Computed values

ordered Ta₀.₅Nb₁.₅BC (Cm) | SCAN (remark: doubtful: it includes the strain energy of another functional's geometry) | ΔH_mix relative to TaNb₃B₄ (Cm) and TaNb₃C₄ (Cm) 375.9 meV/atom